{"compound": "FeNi4O5", "space_group": "I4/m", "method": "r2SCAN+U", "volume [Å³/atom]": 9.4}
{"compound": "N4NaSi6", "space_group": "Cc", "method": "r2SCAN", "volume [Å³/atom]": 13.8}